Calculated properties

Task: estimate the PBEsol ΔSCF on r²SCAN+rVV10 geometries result for a surface N atom (bonded to 2 H and Ga, and to Ga of the adsorbate; donating an H bond to N; level with the adsorbate-free surface's top heavy atom) beside the adsorbed product of the step N-H* + GaMe3 → N-GaMe2* + CH4 on GaN(10-10) slab with each top Ga terminated by a single NH2 and each top N by a single H (adsorption density 1.01 nm⁻²) (remark: its lab check passed, but had no case like this; the product may have lower forms).
Answer: N 1s BE (vs. E_vac of the adsorbate-free surface, one-point calibration to experiment) 402.75 eV and XPS chemical shift of N 1s from the substrate component 1.51 eV

Q: What does harmonic transition-state theory on RPBE//rev-vdW-DF2 give for the reaction CH3CH2OH* → CH2CH2OH* + H* on Ru(0001) precovered with 1.3 DMPD per nm² (1.59 nm² cell, dmpd: 2,4-dimethylpentadienyl) (remark: the reactant is unbound in this method, so this means little)?
A: The log10 of the rate constant of the forward reaction in s⁻¹ at 200 °C is 3.1, the log10 of the rate constant of the forward reaction in s⁻¹ at 300 °C is 4.7 and the log10 of the rate constant of the forward reaction in s⁻¹ at 400 °C is 5.8.

Task: estimate the PBEsol on r²SCAN geometries result for Sn_{Ru} in RuSi in Pm-3m, #221 (element-rich limits at μ_i = μ_i(pure element) or where a vacancy formation energy reaches zero, other compounds neglected) (remark: not checked against measurements; may not be converged with the cell's size).
Answer: defect formation energy of dissolved Sn, Ru-rich chemical potentials, bulk Sn reference 5.32 eV and defect formation energy of dissolved Sn, Si-rich chemical potentials, bulk Sn reference 4.40 eV

Q: What does hybrid DFT (HSE06) give for Ir_{Ga} in zinc-blende GaAs in F-43m, #216 (charge 0, spin 1, about Cs symmetry, nucleus: Ga with 4 As at 2.45 to 2.46 Å, 4.01 Å from the atom with the most spin, mean of 2 alike) (remark: the ground state is unsure)?
A: The Voronoi spin population of the atom is 0.028 electrons, the s contribution to the site's PAW-sphere spin magnetisation is 0.006 electrons, the l = 1 component of the spin population in the atom's PAW sphere is 0.011 electrons and the atomic d spin population ρ_d (PAW sphere) is 0.005 electrons.

Task: estimate the HSE06+D3(BJ)//r²SCAN+rVV10 result for a 4-atom Ag cluster on β-Si3N4(10-10) with 4.5 NH2 and 4.5 NH per nm² (lowest form found, unreacted with the surface) (remark: the same calculation in r2SCAN+rVV10 missed its lab check).
Answer: E_b = [n E_adatom/slab − E_cluster/slab − (n − 1) E_slab]/n 1.23 eV, mean adsorption energy per atom relative to free atoms (positive = exothermic) 1.83 eV and fragmentation energy into adsorbed clusters of 2 and 2 atoms 0.67 eV

Q: What does RPBE on r²SCAN+rVV10 geometries give for a ferroelectric Pca2_1 Hf0.5Zr0.5O2(001) film sandwiched between Ti-terminated TiN(111) electrodes under short-circuit conditions (8 cation planes thick, ordered alloy, rock-salt TiN strained to fit the film, abrupt single-domain model, polarization counted from cubic fluorite, with Nb in place of all the outermost cations and 1/2 O added for each outermost cation at its top interface) (remark: not checked against measurements; such voltages were far off in lab checks, mostly with the wrong sign)?
A: The built-in bias from the top-minus-bottom electron barrier difference at zero electric displacement is 0.86 V.

Task: estimate the DFT (PBEsol) result for the band of the skeletal bend at Ru bonded to six C and O (mixed with the skeletal bend at C bonded to O and Ru; skeletal bend at CH bonded to two C and Ru; one mode per cell) at the reacting site after the step Ru(chd)(CO)3 → Ru(chd)(CO)2* + CO (chd = 1,3-cyclohexadiene) on α-cristobalite SiO2(101) with a single-silanol density of 4.9 nm⁻² (cell area 1.6 nm²) (remark: not checked against measurements; the product may have lower forms).
Answer: per-cell infrared absorption intensity for light polarized normal to the surface 7.8 km/mol

Q: What does DFT (r2SCAN) give for a single He atom inserted into amorphous W2N (mean of the values at each cell's most stable position) (remark: a learned potential made the glass)?
A: The closest host-atom distance from He is 2.17 angstrom and the coordination number of He is 10.7.

Q: What does r²SCAN+rVV10 give for the band of the rock of CH3 bonded to Al (the 2nd highest in wavenumber of 3 such; 4 modes per cell) at the reacting site after the step O-SiMe3* + Al2Me6 → O-Al2Me5* + SiMe4 (earlier: SiMe3(NMe2) binds at O-H and loses NMe2 as HNMe2) on hydroxylated alpha-Al2O3 (0001) carrying 15.3 × 10¹⁴ bridging OH/cm² (cell area 1.4 nm²) (remark: such values missed their lab check in r2SCAN+rVV10; the product may have lower forms)?
A: The intensity-weighted mean harmonic frequency is 732 cm-1 and the harmonic wavenumber ν̃ of the deuterated analogue (D instead of H) is 629 cm-1.

Task: estimate the r²SCAN+rVV10 result for a rocksalt MgO/BeO (001) superlattice (2 and 1 cation planes in turn, stress-free, space group Cm, pseudocubic axes a ≤ b) (remark: not checked against measurements; the rock-salt cell is probably only metastable; functionals give different forms of the rock-salt cell).
Answer: cell length a 4.071 angstrom, cell parameter along the b axis 4.071 angstrom, c-axis length 4.390 angstrom, cell volume per formula unit 18.16 Å^3 and max. cell-angle deviation from 90° 1.7 deg

Q: What does rev-vdW-DF2 give for phosphorus occupying one sulfur site in a single layer of 2H-WS2 in vacuum with both in-plane lattice constants expanded by 2% (remark: a lower bound, as the guest's own compounds aren't counted; not checked against measurements)?
A: The neutral formation energy, W-rich, with P from black P is 0.66 eV and the neutral formation energy, S-rich, with P from black P is 1.88 eV.

Task: estimate the DD-RSH-CAM result for Li on Si's site in ZrSiO4 in I41/amd.
Answer: Li–O nearest-neighbour bond length for charge +3 1.81 angstrom, off-center displacement of Li (charge state +3) 1.88 angstrom, Li–O nearest-neighbour bond length for charge +2 1.75 angstrom, off-center displacement of Li (charge state +2) 1.86 angstrom, Li–O nearest-neighbour bond length for charge +1 1.75 angstrom and off-center displacement of Li (charge state +1) 1.76 angstrom